First-principles data

| Compound | Symmetry | System | Functional | Remark | Mean H–Zn distance over 2 neighbors of the defect H atom in a 64-site cell with one k-point [Å] | Total magnetic moment (spin contribution) [μB] |
|---|---|---|---|---|---|---|
| zinc-blende ZnS | F-43m | vacancy of S next to interstitial H, charge -1, C2v symmetry | DFT (r2SCAN) | the cell may be too small | 1.698 | 0 |